According to DFT-LDA, η2-AlCu (-1.2% [001] uniaxial strain) has a distance from copper to the furthest atom in its first coordination sphere of 2.696 Å and a mean ε_trans of 0.326 %.